When an O atom (bonded to 2 In and 1 Ga; 2.61 Å from the defect) at interstitial H (charge -1; as H on metal; nearest metals Ga at 1.6 Å, Zn at 1.7 Å, Ga at 2.5 Å, Ga at 3.0 Å and In at 3.0 Å) in amorphous indium gallium zinc oxide with an atomic ratio of In:Ga:Zn = 2:3:1 is calculated with DFT (r2SCAN) (remark: not checked against measurements; a learned potential made the glass; usually not the lowest form at this charge; includes a lasting rearrangement of the glass; without the cell's charged background, about 0.2 eV higher per unit of positive charge; with the core hole its sign may differ), the initial-state chemical shift of the O 1s binding energy from its mean in the defect-free film is -0.42 eV and the initial-state O 1s core-level binding energy shift relative to the same atom in the defect-free structure is 0.25 eV.
When SF<sub>6</sub> adsorbed on α-quartz SiO<sub>2</sub>(0001) with 9.7 × 10¹⁴ geminal silanols per cm² (0.70 intact molecules per nm²) is calculated with r²SCAN+rVV10, the Bader charge on the adsorbate (net, positive for electron loss) is -0.02 e and the vacuum level shift upon adsorption is -0.07 eV.
When the gas-phase dissociation Ga(iPr)2 → Ga(iPr) + iPr is calculated with PBE0-D3(BJ)//ωB97X-D3(BJ) (remark: not checked against measurements), the dissociation energy at 0 K is 1.08 eV.
When wurtzite ZnO with titanium substituted on 4.17% of cation sites and a compensating cation-vacancy concentration of 4.17% of cation sites (fully relaxed, single Zn<sub>44</sub>Ti<sub>2</sub>O<sub>48</sub> SQS, single domain) is calculated with r²SCAN+rVV10 (remark: not checked against measurements), the elastic stiffness C<sub>11</sub> is 181 GPa, the elastic stiffness C<sub>12</sub> is 111 GPa, the elastic stiffness C<sub>13</sub> is 98 GPa, the elastic stiffness C<sub>33</sub> is 181 GPa and the elastic stiffness C<sub>44</sub> is 34 GPa.
We ran DFT (PBEsol) on Ta on Al's site in a stack of amorphous Al2O3 between TaN(001) electrodes with 4.8 more O per nm² (2.4 Å from the electrode's outer plane at interface 1, at a site bonded to 4 O, 8.0×10¹³ per cm²) (remark: one site in one model; includes a wider rearrangement of the stack; only its sign was checked against measurements) and found that its shift in electron barrier height (positive if the EWF increases) is 0.05 eV.
When Co [P63/mmc] (under a constant hydrostatic pressure of 8 GPa, in tension along [2-1-10], other stresses relaxed, stress and strain counted from the hydrostatic state) is calculated with DFT (PBEsol), the spacing of the Co-Co neighbours stretched most by the load at 0% strain in tension is 2.433 angstrom, the spacing of the Co-Co neighbours stretched most by the load at 1% strain in tension is 2.457 angstrom, the spacing of the Co-Co neighbours stretched most by the load at 2.5% strain in tension is 2.494 angstrom, the spacing of the Co-Co neighbours stretched most by the load at 5% strain in tension is 2.555 angstrom, the spacing of the Co-Co neighbours stretched most by the load at 6.2% strain in tension is 2.585 angstrom and the spacing of the Co-Co neighbours stretched most by the load at 7.5% strain in tension is 2.615 angstrom.
We ran PBE0-D3(BJ)/SMD//B3LYP-D4 with 12 explicit outer waters on the acid dissociation [MnF(H<sub>2</sub>O)<sub>5</sub>]²⁺ ⇌ [MnF(OH)(H<sub>2</sub>O)<sub>4</sub>]⁺ + H⁺ in water (remark: the same calculation in ωB97M-V/SMD missed its lab check; the method's mean absolute error on like measurements is 2.2 log units) and found that its acid dissociation constant (pKa) at 25 °C is -1.5.
We ran HSE06 + one-dimensional multiphonon theory on Al on Hf's site in monoclinic HfO2 [P21/c] (net spin 2 μB at charge +1 and 1 μB at charge 0) (remark: the same atoms are lower as another defect; the host also self-traps holes; from an extrapolated curve; near or past the s-wave limit, so it only shows fast capture; such values missed their lab check badly, and real capture can be far faster) and found that its hole trapping cross-section at 300 K, direct multiphonon mechanism, trap charge 0 before capture is 1.4e-15 cm², its hole trapping cross-section at 150 K, direct multiphonon mechanism, trap charge 0 before capture is 9.1e-16 cm², its hole trapping cross-section at 450 K, direct multiphonon mechanism, trap charge 0 before capture is 1.7e-15 cm², its hole capture coefficient C<sub>p</sub> at 300 K by direct multiphonon capture, initial charge state 0 is 8.9e-09 cm³/s and its local Arrhenius activation energy of the cross-section for capturing a hole at charge 0, near 300 K is 0.02 eV.
We ran r²SCAN ΔSCF on a Hf dopant on an In site adjacent to a Zn vacancy defect (Hf<sub>In</sub>–Vac<sub>Zn</sub>) in InGaZnO<sub>4</sub> [P2/m] (Ga and Zn ordered in rows, charge -1, on the In site with 6 O at 2.17 to 2.23 Å, atom: O with 2 Ga at 1.83 Å and 1 Zn at 2.13 Å, 2.1 Å from the defect) (remark: such values missed their lab check) and found that its oxygen 1s core-electron binding energy minus its value at the same site in the defect-free lattice is -1.16 eV, its O 1s core-level shift with respect to the site-averaged pristine bulk value is -0.90 eV, its initial-state O 1s binding-energy shift with respect to the corresponding site in the pristine crystal is -1.23 eV and its screening contribution to the O 1s binding-energy shift with respect to the corresponding site in the pristine crystal is 0.07 eV.
When the formation of Cu(acac)* and CH<sub>3</sub>C(O)CHC(CH<sub>2</sub>)O* from the adsorbed acetylacetonato complex Cu(CH<sub>3</sub>C(O)CHC(CH<sub>2</sub>)O)(acac) on Cu(111) (acac: acetylacetonate) is calculated with harmonic transition-state theory on r²SCAN+rVV10//rev-vdW-DF2 (remark: the same calculation in rev-vdW-DF2 missed its lab check on barriers), the log10 k<sub>fwd</sub> (s⁻¹) at 200 °C is 6.8, the log10 k<sub>fwd</sub> (s⁻¹) at 300 °C is 7.7, the log10 k<sub>fwd</sub> (s⁻¹) at 400 °C is 8.4 and the log10 of the reverse rate constant in s⁻¹ at 300 °C, per site at unit coverages is 10.4.
When the gas-phase dissociation ZrCp2Cl2⁺ → ZrCp2Cl + Cl⁺ is calculated with ωB97M-V//ωB97X-D3(BJ) (remark: not checked against measurements), the E<sub>diss</sub> at 0 K is 8.89 eV.
We ran hybrid DFT (HSE06) on an O vacancy near the interface of monoclinic HfO2(001) on amorphous SiO2 (1.5 Å into the monoclinic HfO2 from interface 1) (remark: one site in one model; this method missed its lab check) and found that its +2/+1 transition energy with respect to the valence-band top of monoclinic HfO<sub>2</sub> is 3.39 eV, its +1/0 transition energy with respect to the valence-band top of monoclinic HfO<sub>2</sub> is 3.98 eV and its 0/-1 transition energy with respect to the valence-band top of monoclinic HfO<sub>2</sub> is 5.43 eV.
We ran rev-vdW-DF2 on Al(Me-amd)(CH3)2 adsorbed on Al-terminated RuAl(100) (Me-amd: N,N'-dimethylacetamidinate) (remark: this method missed its lab check on binding energies) and found that its harmonic ΔG<sub>ads</sub> at 200 °C, 10 Pa is -0.06 eV, its harmonic ΔG<sub>ads</sub> at 300 °C, 10 Pa is 0.32 eV and its harmonic ΔG<sub>ads</sub> at 400 °C, 10 Pa is 0.70 eV.
When a Zn atom (bonded to 3 O; to 4 O without the defect; 1.73 Å from the defect) at an O vacancy (charge 0; the missing O was bonded to 4 Zn; nearest metals Zn at 1.6 Å, Zn at 1.7 Å, Zn at 1.7 Å, Zn at 1.9 Å and Zn at 3.7 Å) in non-crystalline Ga-Zn oxide of metal composition Ga:Zn = 1:5 is calculated with HSE06 on r²SCAN geometries (remark: such values missed their lab check; a learned potential made the glass), the QCC C_Q for Zn-67 is 18.7 MHz.
We ran r²SCAN-D4//ωB97X-D3(BJ) on the gas-phase dissociative electron attachment e⁻ + ZnMe(GeH3) → Zn(GeH3) + CH3⁻ (remark: not checked against measurements) and found that its thermochemical reaction threshold ΔE(0 K) is 2.92 eV.
We ran ωB97X-D3(BJ) on gaseous VEtCl3⁺ (singlet, cation of: trichloro(ethyl)vanadium) and found that its zero-point vibrational energy is 1.887 eV.
We ran optB88-vdW//rev-vdW-DF2 on an adlayer of NH on Al/Ni-terminated NiAl(110) (0.94 nm² cell) (remark: not checked against measurements; the surface itself rearranges) and found that its mean formation energy per adsorbate at 10.7 per nm², against NH<sub>3</sub>(g) and H<sub>2</sub>(g) is -0.38 eV and its mean formation energy per adsorbate at 12.8 per nm², against NH<sub>3</sub>(g) and H<sub>2</sub>(g) is -0.19 eV.
When the breaking of the silicon-silicon bond in Si(SiH<sub>3</sub>)<sub>2</sub>(OH)-SiH<sub>3</sub> (a molecular model of silicon) by NH<sub>3</sub> under aqueous conditions (1 M etchant, +3 explicit H2O, direct reaction, no adduct formed) is calculated with ωB97M-V/SMD//B3LYP-D4 (remark: this method missed its lab check), the maximum Gibbs energy rise from the reactants or any minimum to a later transition state at 25 °C is 117.5 kJ mol⁻¹, the log10 of the pseudo-first-order Eyring rate constant per bond in s⁻¹ at 25 °C and 1 mol/L etchant is -7.8 and the log10 k<sub>Eyring</sub> (second order, per bond, k in L mol⁻¹ s⁻¹, dilute limit, 25 °C) is -7.8.
When the aqueous reaction H2O + Zr(OH)3(NH2) → NH3 + Zr(OH)4 (undissociated molecules at 1 mol/L in pure water, no explicit solvent) is calculated with LC-ωPBE-D3(BJ)/SMD//B3LYP-D4 (remark: checked against only a few measurements), the ΔG at 25 °C is -64.4 kJ mol⁻¹.
We ran ωB97M-V/SMD//B3LYP-D4 on the aqueous cleavage of the Si-H bond of Si(OSiH3)3-H (a cluster model of silicon's native oxide) by NH2O⁻ (3 further explicit waters, etchant at 1 mol/L, associative path) (remark: this method missed its lab check; the change with temperature is unreliable) and found that its maximum Gibbs energy rise from the reactants or any minimum to a later transition state at 80 °C is 56.9 kJ mol⁻¹ and its log10 of the pseudo-first-order Eyring rate constant per bond in s⁻¹ at 80 °C and 1 mol/L etchant is 4.4.
We ran DFT (r2SCAN) on interstitial H next to interstitial O in beta-Si3N4 [P63/m] (in its lowest form at each charge) (remark: not checked against measurements) and found that its relaxation volume (charge state +1, electron reservoir at the VBM) is 3.4 Å³, its relaxation volume for q = +1, E<sub>F</sub> at the CBM is 5.7 Å³, its ∂E^f/∂ε<sub>biax</sub>, (001) plane, tensile ε > 0, q = +1, E<sub>F</sub> = VBM is -110 meV/%, its strain derivative of the defect formation energy for uniaxial stress along [100] (tensile strain positive), charge state +1, E<sub>F</sub> at the VBM, minimum over defect orientations is -71 meV/% and its max. dE_f/dε over orientations (uniaxial stress ∥ [100], tensile ε > 0, q = +1, E<sub>F</sub> = E<sub>VBM</sub>) is -2 meV/%.
When the polar Pca2₁ phase of Hf<sub>0.5</sub>Zr<sub>0.5</sub>O<sub>2</sub> with 6.25 cat.% Y and compensating vacancies on 1.56% of O sites (biaxially strained (+3%) (001) film, one Hf<sub>15</sub>Zr<sub>15</sub>Y<sub>2</sub>O<sub>63</sub> special quasi-random supercell, monodomain state, direction 1 the long axis and direction 3 the polar axis, with P measured from fluorite) is calculated with DFT (PBEsol) (remark: not checked against measurements), the elastic stiffness C<sub>11</sub> is 151 GPa, the elastic stiffness C<sub>22</sub> is 317 GPa, the elastic stiffness C<sub>33</sub> is 312 GPa, the elastic stiffness C<sub>23</sub> is 94 GPa, the elastic stiffness C<sub>13</sub> is 47 GPa and the elastic stiffness C<sub>12</sub> is 29 GPa.
When an O atom (bonded to 2 In and 1 Ga; 3.95 Å from the defect) at interstitial H (charge +1; as a hydroxyl; nearest metals In at 2.4 Å, In at 2.6 Å, Ga at 2.7 Å, In at 3.1 Å and In at 3.3 Å) in amorphous indium gallium zinc oxide with an atomic ratio of In:Ga:Zn = 2:2:1 is calculated with HSE06 on r²SCAN geometries (remark: such values missed their lab check; a learned potential made the glass; includes a lasting rearrangement of the glass), the ¹⁷O C_Q is 5.50 MHz.
When the etch step (*Si)SiCl3 + Cl(g) → *Si• + SiCl4(g) (Cl• breaking the last Si-Si back bond; once the site has reacted with 2 HCl) on mono-H-terminated Si(100)-(2×1) (one H bonded to each dimer atom) (1.18 nm² surface cell) is calculated with r²SCAN+rVV10 (remark: this method missed its lab check on barriers; a barrierless path may exist; its electronic state is in doubt; semilocal DFT tends to lower or remove radicals' barriers; the saddle covers only a later part of the step), the activation barrier from the start of the path is 0.11 eV and the effective activation energy E<sub>a</sub>,eff (largest uphill climb from any state to a later one, desorption included) is 0.34 eV.